DFT results

tetragonal Al3 Ga1 Pd4 Y2 in #115
functional: r²SCAN
ΔEf: -0.88 eV atom⁻¹

orthorhombic Be1 Ce1 N4 Sc2 in #63
functional: r²SCAN
ΔEf: -1.77 eV atom⁻¹

Ni4Pd15Au in P4/mmm
functional: r²SCAN
ΔEf: 0.00 eV atom⁻¹

hexagonal Mo2 Se2 Te4 W1 in #187
functional: r2SCAN+rVV10
ΔEf: -0.37 eV atom⁻¹

PdGa2Al8 in C2/m
functional: r²SCAN
ΔEf: -0.10 eV atom⁻¹

monoclinic Au4 Ba5 Ca1 in #12
functional: r²SCAN
ΔEf: -0.62 eV atom⁻¹

monoclinic Cl2 Cs6 F1 I3 in #12
functional: r2SCAN+rVV10
ΔEf: -2.10 eV atom⁻¹

monoclinic Hf1 Pd3 Sc1 in #12
functional: r²SCAN
ΔEf: -0.79 eV atom⁻¹

tetragonal Al4 Cu1 Fe3 in #123
functional: r²SCAN
ΔEf: -0.20 eV atom⁻¹

tetragonal Ir1 La1 O1 P1 in #129
functional: r²SCAN
ΔEf: -2.18 eV atom⁻¹

monoclinic Ba2 Ca1 Np1 O6 in #14
functional: r²SCAN
ΔEf: -3.31 eV atom⁻¹
measured: Ba2 Ca1 Np1 O6 (phase not stated): formation enthalpy = -3.2744 eV/atom (298.15 K)

trigonal In1 Se1 Sn1 in #164
functional: r2SCAN+rVV10
ΔEf: -0.36 eV atom⁻¹

trigonal C1 Sc1 Y1 in #156
functional: r2SCAN+rVV10
ΔEf: -0.42 eV atom⁻¹

rhombohedral Ga1 O8 Pt3 in #166
functional: r2SCAN+rVV10
ΔEf: -0.82 eV atom⁻¹

Tl2CdCl4 in Pbam
functional: r2SCAN+rVV10
ΔEf: -1.32 eV atom⁻¹

monoclinic KCm2NbO6 in #12
functional: r²SCAN
ΔEf: -3.16 eV atom⁻¹